[DFT-r2SCAN] TiTaRhIr in I-4m2: mass density = 14.2 g/cm3
[DFT-r2SCAN] CaY2SnN in P4/mmm: real permittivity ε′ at 633 nm = 6.0, imaginary part of the relative permittivity at 633 nm = 9.0
[r²SCAN+rVV10] CsBiHgTe3 in Cmcm: nearest-neighbour Hg–Te distance = 2.81 Å, nearest-neighbour Bi–Te distance = 3.14 Å, nearest-neighbour Cs–Te distance = 3.84 Å
[DFT-r2SCAN] EuSbO4 in P21/c: elastic constant C46 = -4.2 GPa